DFT results

Compound & Space group & Method & Result \\
\hline
AgAl$_4$Sc$_5$ & P4/mmm & r2SCAN & width of hyperbolic range 0.00 eV; mean interband ε2 from 800 to 2500 nm 29 \\
ClCo$_2$F$_3$ & C2/m & r2SCAN+U+rVV10 & electron effective mass 42.00 electron masses \\
CFeTi & P$\bar{6}$2m & r2SCAN & electrons per atom (filled shells, Ti 3d) 2.9; band centre from the Fermi level (filled shells, Ti 3d) -3.08 eV; electrons per atom (filled shells, Fe 3d) 6.8; band centre from the Fermi level (filled shells, Fe 3d) -2.55 eV; electrons per atom (filled shells, C 2p) 3.5; band centre from the Fermi level (filled shells, C 2p) -4.67 eV \\
Y2Co3NiP4 & P-4m2 & r2SCAN & states at the Fermi level 0.32 per eV per atom \\